Simulation summary

MgZnPI (space group P3m1), under an applied pressure of 8 GPa by DFT (PBEsol) -> lowest optical phonon at the zone centre (negative if imaginary) 70.47 cm⁻¹
IrPt (space group R-3m), (10-10) plane strained biaxially by -1.5% by r2SCAN meta-GGA -> lowest optical phonon at the zone centre (negative if imaginary) 115.4 cm⁻¹
SnSi (space group Pmma) by DFT (PBE) -> lowest optical phonon at the zone centre (negative if imaginary) 55.62 cm⁻¹
RbGaCuAs2 (space group P-4m2) by PET-MAD-S 1.6 (machine-learned potential) -> lowest optical phonon at the zone centre (negative if imaginary) 23.10 cm⁻¹
Co3PdCu2 (space group P3m1) by MACE-MPA-0 (machine-learned potential) -> lowest optical phonon at the zone centre (negative if imaginary) 65.03 cm⁻¹
GeZrO4 (space group Cmmm) by DFT (PBEsol) -> lowest optical phonon at the zone centre (negative if imaginary) 122.7 cm⁻¹, mean electronic relative permittivity 4.937, long-wavelength refractive index (mean over directions) 2.222
YAlN2 (space group P3m1) by DFT (PBEsol) -> lowest optical phonon at the zone centre (negative if imaginary) 169.9 cm⁻¹, mean electronic relative permittivity 6.254, long-wavelength refractive index (mean over directions) 2.501, birefringence (extraordinary less ordinary index) -0.135
Al4PN3 (space group P-43m) by r2SCAN meta-GGA -> lowest optical phonon at the zone centre (negative if imaginary) 255.2 cm⁻¹
Cd2ZnS3 (space group P3m1) by Stillinger-Weber (force field) -> lowest optical phonon at the zone centre (negative if imaginary) 78.61 cm⁻¹
gamma-titanium aluminide (space group P4/mmm), (100) plane strained biaxially by +1.2% by DFT-LDA -> lowest optical phonon at the zone centre (negative if imaginary) 262.2 cm⁻¹
CuAu-type copper indium diselenide, under an applied pressure of 2 GPa by DFT (PBE) -> lowest optical phonon at the zone centre (negative if imaginary) 47.18 cm⁻¹
Zr4Sn2CN (space group P-3m1) by PET-OMat-S (machine-learned potential) -> lowest optical phonon at the zone centre (negative if imaginary) 66.30 cm⁻¹
NbAl (space group P4/mmm) by SevenNet-l3i5 (machine-learned potential) -> lowest optical phonon at the zone centre (negative if imaginary) 254.8 cm⁻¹
WMoO6 (space group P4cc), (001) plane strained biaxially by -1.6% by MACE-MPA-0 (machine-learned potential) -> lowest optical phonon at the zone centre (negative if imaginary) -40.59 cm⁻¹
NiCdGe8 (space group C222) by PET-OMat-S (machine-learned potential) -> lowest optical phonon at the zone centre (negative if imaginary) 24.31 cm⁻¹
YPbPS (space group P4/mmm), -1.5% biaxial strain in the (001) plane by MACE-MPA-0 (machine-learned potential) -> lowest optical phonon at the zone centre (negative if imaginary) 59.14 cm⁻¹
O3-NaScO2, uniaxially strained by -2.4% along [0001] by DFT (PBE) -> lowest optical phonon at the zone centre (negative if imaginary) 172.7 cm⁻¹
VMo3N2 (space group C2/m) by PET-OMat-S (machine-learned potential) -> lowest optical phonon at the zone centre (negative if imaginary) 95.87 cm⁻¹
Al4PAs2Sb (space group P3m1), on the lattice of Ga4PAs2Sb by PET-MAD-S 1.6 (machine-learned potential) -> lowest optical phonon at the zone centre (negative if imaginary) 52.86 cm⁻¹
vanadium nitride (space group P63mc), under an applied pressure of 8 GPa by CHGNet 0.3.0 (machine-learned potential) (remark: doubtful: it relaxed to a cell whose proportions differ from the given one's by over 8%) -> lowest optical phonon at the zone centre (negative if imaginary) 68.47 cm⁻¹
PtNiSi (space group F-43m) by DFT-LDA -> lowest optical phonon at the zone centre (negative if imaginary) 201.7 cm⁻¹
Sn2CGe (space group P-4m2), under an applied pressure of 6 GPa by r2SCAN meta-GGA -> lowest optical phonon at the zone centre (negative if imaginary) 70.88 cm⁻¹
YScN2 (space group P4/mmm), +3.6% shear strain between [001] and [110] by DFT (PBE) -> lowest optical phonon at the zone centre (negative if imaginary) -161.6 cm⁻¹
α-quartz silica, (0001) plane strained biaxially by +2.4% by DFT (PBE) (remark: doubtful) -> lowest optical phonon at the zone centre (negative if imaginary) 71.67 cm⁻¹